{"compound": "AlHg3La", "space_group": "I4mm", "method": "MACE-MPA-0 (machine-learned potential)", "remark": "without LO-TO splitting", "top optical phonon [cm-1]": 291}
{"compound": "PdZrHfMg", "space_group": "P4mm", "method": "SOGGA", "density of states within about 0.4 eV of the Fermi level [states/eV per atom]": 0.582}
{"compound": "AuRb2F", "space_group": "R-3m", "method": "GGA-PBEsol", "remark": "without LO-TO splitting", "top optical phonon [cm-1]": 163}
{"compound": "ordered CaMnSn0.75Ge0.25", "space_group": "I4mm", "method": "r²SCAN", "remark": "not the ground state", "density of states within about 0.4 eV of the Fermi level [states/eV per atom]": 0.425, "spin polarisation near the Fermi level [%]": -18.81, "largest spin moment on one atom [μB]": 4.235}
{"compound": "Ca2NBr", "space_group": "R3m", "method": "PET-OMat-S (machine-learned potential)", "bulk modulus [GPa]": 53}
{"compound": "ordered Pd4Te0.5S0.5", "space_group": "P-4", "system": "-2.4% (001) biaxial strain", "method": "r²SCAN", "lattice constant a [Å]": 5.166, "lattice constant c [Å]": 5.946, "density [g/cm³]": 10.58, "mean distance to the nearest neighbour [Å]": 2.420, "shortest distance from S to its first shell of neighbours [Å]": 2.371, "longest distance from S to its first shell of neighbours [Å]": 2.452}
{"compound": "ordered CdSn0.5Si0.5N2", "space_group": "I-4", "method": "GGA-PBEsol", "volume [Å³/atom]": 13.5}
{"compound": "CsHO", "space_group": "Cmc2_1", "method": "r²SCAN+rVV10", "calculated band gap [eV]": 4.39}
{"compound": "Al5Cu", "space_group": "P2/m", "method": "MS-PBEl", "density of states within about 0.2 eV of the Fermi level [states/eV per atom]": 0.369}
{"compound": "NbGaO4", "space_group": "I-4", "system": "keeping the GaVO4 lattice", "method": "r²SCAN", "calculated band gap [eV]": 5.20}
{"compound": "La2SmO4Br", "space_group": "P4/mmm", "method": "HISS", "largest spin moment on one atom [μB]": 4.960}
{"compound": "ordered Mg0.8Zn0.2O", "space_group": "I4/m", "system": "+1.5% (100) biaxial strain", "method": "PET-MAD-S 1.6 (machine-learned potential)", "volume [Å³/atom]": 9.5}